Relaxed structures from a DFT study of the gas-phase oxidative addition Ru(acac)2(CO) + N2H4 → Ru(acac)2(NH2)2(CO); acac: acetylacetonate

They can include metastable forms and fragments. Learned potentials proposed many of the starting structures.

A free molecule (11 C, 18 H, 2 N, 5 O and 1 Ru atoms, singlet), relaxed in ωB97X-D3(BJ):
37
pbc="F F F"
Ru -1.396 1.403 0.746
C 2.519 0.624 0.586
H 3.042 1.065 1.45
H 2.23 1.453 -0.075
H 3.21 -0.048 0.059
C 1.279 -0.085 1.092
O 0.368 0.702 1.576
C 1.243 -1.464 1.084
H 2.107 -1.972 0.648
C 0.256 -2.321 1.714
C 0.564 -3.813 1.666
H -0.321 -4.386 1.974
H 0.889 -4.125 0.661
H 1.392 -4.035 2.359
O -0.762 -1.952 2.305
C -0.902 -2.055 -1.895
H -0.563 -2.691 -1.063
H -0.323 -2.294 -2.797
H -1.967 -2.272 -2.064
C -0.745 -0.616 -1.476
O -1.501 -0.252 -0.525
C 0.164 0.22 -2.144
H 0.749 -0.192 -2.966
C 0.255 1.588 -1.865
C 1.107 2.483 -2.732
H 0.463 3.241 -3.204
H 1.831 3.017 -2.099
H 1.641 1.923 -3.511
O -0.354 2.181 -0.92
C -2.993 2.12 0.088
O -3.965 2.56 -0.31
N -2.248 0.367 1.978
H -3.246 0.227 2.052
H -1.665 -0.392 2.359
N -0.946 2.964 1.629
H -1.373 3.873 1.537
H -0.04 2.955 2.081

A free molecule (11 C, 18 H, 2 N, 5 O and 1 Ru atoms, triplet), relaxed in ωB97X-D3(BJ):
37
pbc="F F F"
Ru -0.941 0.349 -1.127
C 0.22 -3.83 -1
H 0.015 -4.1 -2.047
H -0.045 -4.669 -0.344
H 1.3 -3.63 -0.918
C -0.533 -2.566 -0.659
O -0.291 -1.586 -1.435
C -1.409 -2.562 0.436
H -1.496 -3.485 1.008
C -2.228 -1.485 0.827
C -3.165 -1.66 1.997
H -4.179 -1.351 1.701
H -2.839 -0.984 2.804
H -3.185 -2.691 2.373
O -2.275 -0.34 0.281
C 2.433 -0.65 0.093
H 3.52 -0.51 0.17
H 2.178 -0.98 -0.927
H 2.115 -1.452 0.778
C 1.658 0.608 0.419
O 0.364 0.477 0.441
C 2.333 1.77 0.722
H 3.423 1.713 0.77
C 1.745 3.053 1.068
C 2.715 4.087 1.62
H 2.19 5.035 1.798
H 3.155 3.724 2.562
H 3.544 4.247 0.913
O 0.555 3.365 0.949
C 0.277 0.932 -2.452
O 1.003 1.264 -3.263
N -1.357 2.173 -0.664
H -0.753 2.636 0.041
H -2.081 2.737 -1.091
N -2.371 0.203 -2.387
H -3.268 -0.138 -2.066
H -2.329 0.296 -3.391

The reactants' complex (11 C, 18 H, 2 N, 5 O and 1 Ru atoms, singlet), relaxed in ωB97X-D3(BJ):
37
pbc="F F F"
Ru 0.303 0.333 -0.986
C 1.305 -1.535 2.828
H 2.145 -0.899 3.147
H 1.5 -2.575 3.123
H 0.406 -1.17 3.349
C 1.097 -1.377 1.338
O 0.913 -0.181 0.948
C 1.131 -2.52 0.52
H 1.303 -3.476 1.014
C 1.007 -2.545 -0.886
C 1.141 -3.87 -1.604
H 0.177 -4.109 -2.08
H 1.425 -4.69 -0.931
H 1.886 -3.776 -2.407
O 0.794 -1.555 -1.648
C -1.218 3.867 0.973
H -0.392 4.002 1.689
H -2.17 4.082 1.475
H -1.067 4.587 0.154
C -1.159 2.463 0.415
O -0.072 2.183 -0.185
C -2.261 1.612 0.595
H -3.11 2.031 1.136
C -2.388 0.269 0.173
C -3.664 -0.477 0.495
H -4.368 0.122 1.088
H -3.411 -1.397 1.043
H -4.147 -0.78 -0.447
O -1.532 -0.408 -0.466
C -0.258 0.845 -2.659
O -0.623 1.164 -3.702
N 2.473 2.331 -1.548
H 3.353 2.649 -1.154
H 1.712 2.802 -1.065
N 2.299 0.935 -1.278
H 2.708 0.411 -2.045
H 2.761 0.653 -0.415

An intermediate (11 C, 18 H, 2 N, 5 O and 1 Ru atoms, singlet), relaxed in ωB97X-D3(BJ):
37
pbc="F F F"
Ru -0.837 1.35 0.215
C 1.099 -1.824 -0.672
H 0.229 -1.921 -1.341
H 1.737 -1.021 -1.07
H 1.644 -2.779 -0.672
C 0.596 -1.454 0.705
O 0.353 -0.224 0.934
C 0.427 -2.452 1.67
H 0.797 -3.452 1.438
C -0.206 -2.261 2.936
C -0.157 -3.411 3.929
H -1.172 -3.613 4.304
H 0.452 -3.098 4.792
H 0.273 -4.329 3.506
O -0.814 -1.227 3.306
C -0.866 -0.189 -3.837
H -0.255 0.008 -4.728
H -0.817 -1.262 -3.595
H -1.919 0.049 -4.052
C -0.412 0.609 -2.637
O -1.121 0.439 -1.596
C 0.722 1.429 -2.745
H 1.226 1.461 -3.711
C 1.282 2.186 -1.698
C 2.55 2.969 -1.948
H 3.334 2.602 -1.268
H 2.899 2.885 -2.986
H 2.374 4.028 -1.704
O 0.827 2.283 -0.52
C -1.922 2.742 -0.246
O -2.61 3.616 -0.552
N -1.051 1.5 2.289
H -1.44 2.247 2.853
H -0.385 0.923 2.809
N -2.042 0.608 1.76
H -1.814 -0.323 2.157
H -2.984 0.908 1.978

A free molecule (11 C, 18 H, 2 N, 5 O and 1 Ru atoms, singlet), relaxed in ωB97X-D3(BJ):
37
pbc="F F F"
Ru 1.036 0.972 0.394
C 3.058 -3.914 -0.604
H 3.034 -3.965 -1.705
H 2.612 -4.847 -0.223
H 4.097 -3.836 -0.258
C 2.26 -2.715 -0.112
O 2.817 -1.89 0.618
C 0.88 -2.67 -0.557
H 0.575 -3.503 -1.196
C -0.132 -1.798 -0.203
C -1.542 -2.094 -0.669
H -2.2 -2.142 0.213
H -1.62 -3.032 -1.235
H -1.898 -1.26 -1.293
O -0.064 -0.738 0.546
C -2.373 2.405 2.646
H -2.48 1.532 3.309
H -3.37 2.76 2.356
H -1.849 3.187 3.215
C -1.531 1.998 1.459
O -0.32 1.735 1.742
C -2.132 1.946 0.188
H -3.18 2.237 0.137
C -1.532 1.553 -1.024
C -2.352 1.616 -2.293
H -3.414 1.815 -2.101
H -2.243 0.67 -2.844
H -1.947 2.414 -2.935
O -0.341 1.15 -1.19
C 2.314 0.317 -0.844
O 3.054 0.041 -1.66
N 2.001 0.478 1.868
H 1.552 0.614 2.767
H 2.657 -0.295 1.822
N 1.523 2.737 0.019
H 0.955 3.482 0.402
H 2.095 3.042 -0.755
